PBEsol on r2SCAN geometries gives Ir migration by the vacancy mechanism in MoP (space group P-6m2) (on P's site, paired with a vacancy of P) (remark: the same calculation in r2SCAN missed its lab check; an upper bound) an activation energy of diffusion at a fixed vacancy concentration of 1.41 eV. RPBE on r2SCAN geometries gives Ga diffusion via vacancies in CoSi$_{2}$ (space group Fm$\bar{3}$m, #225) (replacing silicon, with a silicon-site vacancy as its partner) (remark: the same calculation in r2SCAN missed its lab check; a structure wasn't relaxed in its final electronic state; a saddle isn't fully relaxed; an upper bound) an activation energy of diffusion at a fixed vacancy concentration of 1.40 eV. optB86b-vdW on r2SCAN geometries gives Li diffusion via vacancies in OsAl (space group Pm$\bar{3}$m, #221) (replacing osmium, with an osmium-site vacancy as its partner) (remark: the same calculation in r2SCAN missed its lab check; an upper bound) an activation energy of diffusion at a fixed vacancy concentration of 2.57 eV.